{"compound": "hexagonal TaSe2", "space_group": "P-6m2", "method": "r²SCAN+rVV10", "Ta 5d projected DOS at the Fermi level (states/eV per Ta atom)": 0.99, "Se 4p projected DOS at the Fermi level (states/eV per Se atom)": 0.14}
{"compound": "orthorhombic Sc2TiIn", "space_group": "Cmcm", "method": "r2SCAN", "Sc 3d projected DOS at the Fermi level (states/eV per Sc atom)": 0.53, "Ti 3d projected DOS at the Fermi level (states/eV per Ti atom)": 0.75, "In 5s projected DOS at the Fermi level (states/eV per In atom)": 0.007, "In 5p projected DOS at the Fermi level (states/eV per In atom)": 0.23}
{"compound": "L10 MnGa", "method": "r2SCAN", "Mn 3d projected DOS at the Fermi level (states/eV per Mn atom)": 0.42, "Ga 4s projected DOS at the Fermi level (states/eV per Ga atom)": 0.008, "Ga 4p projected DOS at the Fermi level (states/eV per Ga atom)": 0.19}
{"compound": "Ca2Ni4ZnGa3", "space_group": "P-4m2", "method": "r2SCAN", "Ca 3d projected DOS at the Fermi level (states/eV per Ca atom)": 0.32, "Ni 3d projected DOS at the Fermi level (states/eV per Ni atom)": 0.52, "Zn 3d projected DOS at the Fermi level (states/eV per Zn atom)": 0.012, "Ga 4s projected DOS at the Fermi level (states/eV per Ga atom)": 0.069, "Ga 4p projected DOS at the Fermi level (states/eV per Ga atom)": 0.50}
{"compound": "orthorhombic Pt6Zn5Si", "space_group": "Immm", "method": "r2SCAN", "Pt 5d projected DOS at the Fermi level (states/eV per Pt atom)": 0.14, "Zn 3d projected DOS at the Fermi level (states/eV per Zn atom)": 0.007, "Si 3p projected DOS at the Fermi level (states/eV per Si atom)": 0.28}
{"compound": "orthorhombic Sc2IrCuIn4", "space_group": "Amm2", "method": "r2SCAN", "Sc 3d projected DOS at the Fermi level (states/eV per Sc atom)": 0.72, "Ir 5d projected DOS at the Fermi level (states/eV per Ir atom)": 0.30, "Cu 3d projected DOS at the Fermi level (states/eV per Cu atom)": 0.063, "In 5s projected DOS at the Fermi level (states/eV per In atom)": 0.026, "In 5p projected DOS at the Fermi level (states/eV per In atom)": 0.25}
{"compound": "tetragonal BaMgAuSn2", "space_group": "I-4m2", "method": "r2SCAN", "Ba 5d projected DOS at the Fermi level (states/eV per Ba atom)": 0.28, "Au 5d projected DOS at the Fermi level (states/eV per Au atom)": 0.079, "Sn 5s projected DOS at the Fermi level (states/eV per Sn atom)": 0.023, "Sn 5p projected DOS at the Fermi level (states/eV per Sn atom)": 0.37}
{"compound": "cubic NbMo2Cr", "space_group": "F-43m", "method": "r2SCAN", "Nb 4d projected DOS at the Fermi level (states/eV per Nb atom)": 0.27, "Mo 4d projected DOS at the Fermi level (states/eV per Mo atom)": 0.32, "Cr 3d projected DOS at the Fermi level (states/eV per Cr atom)": 0.58}
{"compound": "monoclinic Na2UPo3", "space_group": "C2/m", "method": "r²SCAN+rVV10", "U 6d projected DOS at the Fermi level (states/eV per U atom)": 0.066, "U 5f projected DOS at the Fermi level (states/eV per U atom)": 0.87, "Po 6p projected DOS at the Fermi level (states/eV per Po atom)": 0.074}
{"compound": "trigonal Lu3As2Se", "space_group": "P-3m1", "method": "r2SCAN", "Lu 5d projected DOS at the Fermi level (states/eV per Lu atom)": 0.36, "Lu 4f projected DOS at the Fermi level (states/eV per Lu atom)": 0.001, "As 4s projected DOS at the Fermi level (states/eV per As atom)": 0.002, "As 4p projected DOS at the Fermi level (states/eV per As atom)": 0.057, "Se 4p projected DOS at the Fermi level (states/eV per Se atom)": 0.046}
{"compound": "orthorhombic LaPdAl", "space_group": "Pbcm", "method": "r2SCAN", "La 5d projected DOS at the Fermi level (states/eV per La atom)": 1.12, "La 4f projected DOS at the Fermi level (states/eV per La atom)": 0.11, "Pd 4d projected DOS at the Fermi level (states/eV per Pd atom)": 0.22, "Al 3p projected DOS at the Fermi level (states/eV per Al atom)": 0.49}
{"compound": "LaAuInGa2", "space_group": "Imm2", "method": "r2SCAN", "La 5d projected DOS at the Fermi level (states/eV per La atom)": 0.44, "La 4f projected DOS at the Fermi level (states/eV per La atom)": 0.075, "Au 5d projected DOS at the Fermi level (states/eV per Au atom)": 0.051, "In 5s projected DOS at the Fermi level (states/eV per In atom)": 0.030, "In 5p projected DOS at the Fermi level (states/eV per In atom)": 0.19, "Ga 4s projected DOS at the Fermi level (states/eV per Ga atom)": 0.030}